DFT results

Compound & System & Functional & Remark & Cu 2p3/2 binding energy (referenced to the Fermi level, calibrated to one measured line) [eV] & Cu 2p3/2 chemical shift referenced to the substrate's own Cu 2p3/2 line [eV] \\
\hline
bare Cu(110) & surface Cu atom (bonded to H and 7 Cu; 0.1 Å above the adsorbate-free surface's top heavy atom) beside the adsorbed product of the step SiH4 → SiH3* + H*, coverage 0.93 per nm² & PBEsol ΔSCF on r2SCAN+rVV10 geometries & its lab check passed, but had no case like this; the product may have lower forms & 932.60 & -0.21 \\